| crystal | case | theory | remark | result |
|---|---|---|---|---|
| the gas-phase reaction MoCl5(C2H4) → MoCl5 + C2H4 | - | r2SCAN-D4//PBE0-D3(BJ) | this method missed its lab check | bond-breaking enthalpy at 298 K 23.9 kJ/mol |
| a-InGaZnO4 at a low density of 5.24 g/cm³ | O atom (bonded to 2 In and 2 Zn; 3.77 Å from the defect) at an O vacancy holding two H (charge +2; as one H on metal and a hydroxyl; the missing O was bonded to 2 In and 2 Zn; nearest metals Zn at 1.9 Å, Zn at 2.0 Å, In at 2.3 Å, In at 2.7 Å and Ga at 3.5 Å) | r²SCAN | such values missed their lab check; a learned potential made the glass | electric quadrupole coupling constant C_Q of the O-17 nucleus 4.49 MHz; electric field gradient asymmetry parameter 0.33 |
| Ti adatom on Al-terminated Cmmm Al2Ti(001) | lowest-energy bulk-like termination, cell with a < b | RPBE + transition-state theory with r2SCAN vibrations | the same calculation in r2SCAN missed its lab check on pure metals' adatoms; its lowest form is Ti on Al's site plus Al adatom; uses lower magnetic states in which it wasn't relaxed; this ideal face wouldn't be stable in equilibrium | log10 of the in-plane defect diffusivity perpendicular to [100] in cm²/s at 300 °C -15.6; base-10 logarithm of the surface mass-transport coefficient δD in cm³ s⁻¹ across [100] at 100 °C, stoichiometric material -41.3; base-10 logarithm of the surface mass-transport coefficient δD in cm³ s⁻¹ across [100] at 300 °C, stoichiometric material -29.9; base-10 logarithm of the surface mass-transport coefficient δD in cm³ s⁻¹ across [100] at 400 °C, stoichiometric material -26.7 |
| bare Si(001)-2×1 surface with one Ge atom occupying the closest equivalent top-layer position that has no bond to the site | reaction SiH3CH3(g) → SiH2CH3* + H* (dissociative adsorption) at the two atoms of one dimer (bare Si and bare Si), in-plane supercell area 2.36 nm² | transition-state theory on HSE06-D3(BJ)//r2SCAN+rVV10 | r2SCAN+rVV10 missed its lab check on barriers | log10 of the rate constant in s⁻¹ from the adsorbed state at 800 °C 10.6; log10 of the rate constant in s⁻¹ from the adsorbed state at 1000 °C 10.9 |
| elementary step *C6H6 → *cyclo[CCHCHCHCHCH] + *H on the Ir(211) facet | - | optB88-vdW//rev-vdW-DF2 | not checked against measurements | reaction energy with each species adsorbed separately 0.28 eV |
| amorphous indium gallium zinc oxide with an atomic ratio of In:Ga:Zn = 10:1:1 | In atom (bonded to 5 O; 3.28 Å from the defect) at an O vacancy (charge +2; the missing O was bonded to 3 In and 1 Zn; nearest metals In at 2.5 Å, In at 2.5 Å, In at 2.6 Å, Zn at 2.7 Å and In at 3.3 Å) | HSE06 on r2SCAN geometries | such values missed their lab check, which had only other elements; a learned potential made the glass | C_Q (e²qQ/h) of ¹¹⁵In 153 MHz |
| diamond (carbon) | N interstitial, defect charge -1, concentration 1e20 cm⁻³, carrier-phonon scattering not included | PBEsol (partly with r2SCAN force constants) + T-matrix and Boltzmann transport | the same calculation in r2SCAN missed its lab check on dopants that give free carriers; from a small supercell, whose images affect the defect strongly | LTC at room temperature with the defect modelled as massless and altering only the interatomic force constants 1050 W/m·K |
| gas-phase dissociation SiH2(NsBu2)⁺ → SiH2 + NsBu2⁺ (rearranged) | - | ωB97M-V//ωB97X-D3(BJ) | not checked against measurements | dissociation energy at 0 K 1.42 eV |
| V_O defect in the interface region of a-SiO2 on a-InGaZnO4, interface model 2 | 0.5 Å deep in the a-InGaZnO4 layer measured from interface 1, bonded to 1 In, 1 Si and 1 Zn | TASK | one site in one model; the glass itself may hold the carrier; includes a wider rearrangement of the stack; not converged with the cell's size; a lower structure may be missing; the same calculation in HSE06 missed its lab check | +2/0 trap level above the valence band edge of amorphous InGaZnO4 1.97 eV |
| interstitial Ru in a-SiCN:H with 21 at.% H | charge state q = +4, lowest-energy site per supercell, averaged over supercells | r²SCAN | the glass is a bond-switching model; the guest binds to a flaw of the glass in some cells; charge or spin leaves the guest in some cells | net Bader charge of Ru 0.12 e; net spin moment 1 μ_B |
| Si(100)-(2×1), with one F on each dimer atom | etch step (*Si)2(*SiF)SnF + HF(g) → (*Si)2SnF2 + *SiHF (HF breaking the Sn-Si dimer bond; Sn in place of the reacting Si atom), 1.18 nm² cell | transition-state theory on HSE06-D3(BJ)//r2SCAN+rVV10 | r2SCAN+rVV10 missed its lab check on barriers | decadic logarithm of the barrier-crossing frequency per vacant site in s⁻¹ from the gas at 1 Torr and 25 °C -13.0; decadic logarithm of the barrier-crossing frequency per vacant site in s⁻¹ from the gas at 1 Torr and 250 °C -6.2; decadic logarithm of the barrier-crossing frequency per vacant site in s⁻¹ from the gas at 1 Torr and 600 °C -2.5; log10 of the rate constant in s⁻¹ for reaction from the adsorbed state at 25 °C -6.9; log10 of the rate constant in s⁻¹ for reaction from the adsorbed state at 250 °C 1.4 |
| MoOCl2 adsorbate on Mo(110) | - | rev-vdW-DF2 | some starts fell apart, so it may be short-lived | ΔZPVE on adsorption 0.02 eV; net Bader charge of the adsorbate -1.54 e; work-function difference between the surface with and without the adsorbate, one adsorbate per 1.12 nm² -0.01 eV; highest harmonic vibrational frequency of the adsorbate 456 cm⁻¹ |
| amorphous HfO2 surface with an OH density of 6.7 nm⁻² | reaction [C2H5S]* + HfCl4 → Cl* + [C2H5S]HfCl3 at a full inhibitor layer of ethanethiol (bound by EtSH + OH* → C2H5S* + H2O; 3.3 per nm²), in-plane cell area 1.19 nm² | HSE06-D3(BJ)//r2SCAN+rVV10 | not checked against measurements; in the adsorbed product the ligand only bridges to the surface; one patch of a glass that a learned potential made | energy of the adsorbed products relative to the separated reactants -1.44 eV |
| gas-phase dissociative electron attachment e⁻ + C3H8 → iPr⁻ + H | parent molecule: propane | ωB97M-V//ωB97X-D3(BJ) | not checked against measurements | reaction threshold energy from thermochemistry at 0 K 4.42 eV |
| amorphous indium gallium zinc oxide (In:Ga:Zn = 2:3:1 in atomic ratio) with interstitial fluorine | site occupied as fluoride at defect charge -1, F bound 2.08 Å from Ga and 2.12 Å from In, electron chemical potential at the CBM, ½F2 reference state | HSE06 (relaxed in HSE06) | a learned potential made the glass; not checked against measurements; one site in one model | formation energy at charge -1 -3.50 eV |
| amorphous MoO3 with 4.1 OH per nm² (a model of molybdenum's native oxide) versus amorphous SiO2 with 4.1 OH per nm² | initial uptake of bis(cyclopentadienyl)dimethylhafnium with no inhibitor, precursor at 10 Pa | transition-state theory on optB88-vdW//r2SCAN+rVV10 (no better than guessing on published processes) | r2SCAN+rVV10 missed its lab check on sticking probabilities; first steps on ideal surfaces, not a film's selectivity; one patch of a glass that a learned potential made; the slab has a lower form; this approach missed its lab check on selectivity; uptake on oxidised Mo may be too high | log₁₀(r(oxidised Mo)/r(SiO2)), T = 150 °C 0.0; log₁₀(r(oxidised Mo)/r(SiO2)), T = 250 °C 0.0; log₁₀(r(oxidised Mo)/r(SiO2)), T = 350 °C 0.0 |